formula & system & functional & number of vacant Mo sites left & number of vacant S sites left & number of atoms left out of place (interstitial, shifted or on another element's site) & number of atoms that took a like atom's site & final distance of the struck atom from its site [Å] \\
\hline
molybdenum disulfide & primary knock-on molybdenum atom, 2H polytype, coordinated by 6 S, 150-atom supercell, T = 0 K, r2SCAN+rVV10 lattice parameters, recoil direction about 3° from [0001] and 48° from the direction to a bonded neighbor, impact parameter 0.2 Å with the S atom 4.7 Å ahead, single trajectory at a recoil energy of 15.7 eV & r2SCAN molecular dynamics & 1 & 0.00 & 1 & 0.00 & 2.3 \\